Computed values

DFT (LDA) predicts that W5Mn3 [I4/mmm] (on the lattice of Fe5Mn3) has a near-Fermi-level density of states (DOS, window half-width ≈ 0.2 eV) of 0.847 states/eV per atom.